Computed values

HSE06 run on GeIrTe (Pbca, no. 61) finished: calculated direct band gap = 1.13 eV, calculated E_g (with SOC) = 0.96 eV
HSE06 run on CaAl2SiN4 (I-42m, no. 121) finished: formation energy from the elements = -1.25 eV per atom
r2SCAN run on Ti5TaN6 (1 0 -1) (C2/m, no. 12) finished: work function φ = 2.77 eV
r2SCAN run on HfMoTc (0 0 1) (Cmcm, no. 63) finished: surface energy γ = 2.71 J m⁻²
r2SCAN+U run on Sr4CoTaO8 (Cmmm) finished: formation energy from the elements = -2.95 eV per atom
r2SCAN run on TlAsO3 (R-3, no. 148) finished: formation energy from the elements = -1.25 eV per atom
r2SCAN run on ZnNiAl4O8 (R3m), neutral O vacancy finished: change in net magnetic moment per vacancy = 0.00 μ_B
HSE06 run on SrCa2Ti2O7 (Cmc21, no. 36) finished: calculated bandgap = 3.71 eV
r2SCAN run on CuMnTiS4 (Imma, no. 74) finished: magnetic moment per atom = 0.57 μB per atom
r2SCAN run on Tm2Rh3Ge5 (C2/c) finished: formation energy from the elements = -0.80 eV per atom
DD-r2SCANH with spin-orbit coupling run on LiLuW2O8 (P2/c, no. 13) finished: calculated bandgap = 6.06 eV
r2SCAN run on Hf4CN (1 0 0) (I41md, no. 109) finished: surface energy γ = 2.42 J m⁻²